Computed values

rhodium thermal ALD on Rh(211), metal precursor [RhCl(PF3)2]2, second reactant O3, third reactant H2, doses: 10 Pa for 2 s then 100 Pa for 10 s then 100 Pa for 10 s, with 5 s purges by a mean-field microkinetic model on r²SCAN+rVV10//rev-vdW-DF2 (worse than guessing on published processes) (remark: this model missed its lab check; every site acts as a step edge in the model; the slab's lower magnetic state isn't used; self-limited growth) → net Rh deposition per ALD cycle at 200 °C 3.8 atoms/nm²